Computed values

Compound; Symmetry; Case; Method; Remark; Result
silver nitrate; R3c; uniaxial strain ∥ [0001]: +2%; MACE-MPA-0+D3(BJ) (machine-learned potential); doubtful: it relaxed to a cell whose proportions differ from the given one's by over 8%; "strain-induced change in total energy 0.452 meV per atom; uniaxial tensile stress (negative in compression) 0.529 GPa"
C1 Ge1 Pb1 Sn1; P3m1; -1.5% biaxial strain parallel to (0001); DFT (PBEsol); -; "strain-induced change in total energy 4.766 meV per atom; average in-plane stress (σxx + σyy)/2 (tensile > 0) -2.075 GPa"
CuPt-ordered GaAlAs₂; -; uniaxial strain ∥ [0001]: -1.5%; DFT (PBE); -; "strain-induced change in total energy 2.335 meV per atom; uniaxial tensile stress (negative in compression) -1.831 GPa"
Ca1 Cd4 Sb4 Sr1; P3̄m1; +0.5% biaxial strain parallel to (0001); WC; doubtful: it includes the strain energy of another functional's geometry; strain-induced change in total energy 0.448 meV per atom
cubic strontium titanate; -; (111) biaxial strain, ε∥ = +2%, ε⊥ = 0; DFT (PBE); -; "strain-induced change in total energy 11.39 meV per atom; average in-plane stress (σxx + σyy)/2 (tensile > 0) 7.494 GPa"
Fe2 Ni1; C2/m; +1% biaxial strain parallel to (001); MEAM (force field); -; "strain-induced change in total energy 1.398 meV per atom; average in-plane stress (σxx + σyy)/2 (tensile > 0) 1.869 GPa"
Hg2 Te3 Zn1; C2; uniaxial strain ∥ [001]: +0.5%; DFT (PBEsol); -; "strain-induced change in total energy 0.093 meV per atom; uniaxial tensile stress (negative in compression) 0.213 GPa"
trigonal selenium; P3₂21; -3.6% biaxial strain parallel to (101̄0); PET-OMat-S+D3(BJ) (machine-learned potential); -; "strain-induced change in total energy 9.331 meV per atom; average in-plane stress (σxx + σyy)/2 (tensile > 0) -1.604 GPa"
O4 Si1 Sn1; Cmmm; -0.75% biaxial strain parallel to (001); DFT (PBEsol); -; "strain-induced change in total energy 1.735 meV per atom; average in-plane stress (σxx + σyy)/2 (tensile > 0) -3.245 GPa"
ferroelectric lithium niobate; -; (0001) biaxial strain, ε∥ = +3%, ε⊥ = 0; PET-MAD-S 1.6 (machine-learned potential); -; "strain-induced change in total energy 13.47 meV per atom; average in-plane stress (σxx + σyy)/2 (tensile > 0) 6.073 GPa"
Ga3AlN4; P-43m; +2% biaxial strain in the (001) plane; GFN1-xTB (tight binding); -; "strain-induced change in total energy 4.584 meV per atom; average in-plane stress (σxx + σyy)/2 (tensile > 0) 2.811 GPa"
Ba2 O6 Ti1 Zr1; P4/mmm; uniaxial strain ∥ [110]: +2%; rigid-ion Morse (force field); -; "strain-induced change in total energy 4.114 meV per atom; uniaxial tensile stress (negative in compression) 4.724 GPa"
Ge2 S1 Te1; Cm; -1% biaxial strain parallel to (100); DFT (PBE); -; "strain-induced change in total energy 1.351 meV per atom; average in-plane stress (σxx + σyy)/2 (tensile > 0) -0.851 GPa"
Co1 Ni1 O3; R3̄; (0001) biaxial strain, ε∥ = -4.5%, ε⊥ = 0; DFT (PBEsol); doubtful; strain-induced change in total energy 75.05 meV per atom
Ti4CN3; Cmmm; -2% biaxial strain in the (001) plane; CHGNet 0.3.0 (machine-learned potential); -; "strain-induced change in total energy 8.049 meV per atom; average in-plane stress (σxx + σyy)/2 (tensile > 0) -6.840 GPa"
zinc-blende BP; F-43m; +2.4% biaxial strain in the (001) plane, other dimensions held; PW91; -; "strain-induced change in total energy 15.61 meV per atom; average in-plane stress (σxx + σyy)/2 (tensile > 0) 9.024 GPa"